r²SCAN gives a neutral chromium-on-platinum antisite defect (Cr_Pt) (next to 4 Hf and 8 Pt) in HfCrPt6 (P4/mmm, #123) (32-atom supercell, referenced to the pure elements) a defect formation energy of 0.86 eV.